Simulation summary

HSE06 hybrid DFT run on strontianite (SrCO3) in Pnma finished: orientation-averaged shear modulus G = 31.3 GPa, Young's modulus of a randomly oriented polycrystal = 80.2 GPa, isotropic Poisson's ratio = 0.281, stiffness matrix element C11 = 75.4 GPa, stiffness matrix element C12 = 31.3 GPa, stiffness matrix element C13 = 40.4 GPa; vs expt.: shear modulus 32 GPa (strontianite (aragonite type), single crystal, 298 K, aggregate from single-crystal stiffnesses, Brillouin spectroscopy)
DFT (PBE) run on β-Ga2O3 in C2/m finished: incompressibility = 156 GPa; vs expt.: bulk modulus 185 GPa (β, Voigt average from measured single-crystal stiffnesses)
HSE06+D3 run on xenotime terbium phosphate finished: length of lattice vector a = 6.877 Å, cell parameter along the c axis = 6.014 Å; vs expt.: a = 6.932, c = 6.061 Å (xenotime, single crystal, single-crystal X-ray diffraction)
PBE+D3 run on Cs2PdSe8 in I41/acd finished: volume = 32.6 Å3/atom